## Fe4O9Ta2 [Cc, no. 9]
r2SCAN+U results
hole mass 17° off the bc-plane normal: 18 m_0
hole effective mass mh* at 17° from [001]: 25 m_0
mh* along b: 32 m_0

## Ca3CuNi2O16P4 [C2/c, no. 15]
r2SCAN+U results
mh* along b: 5.3 m_0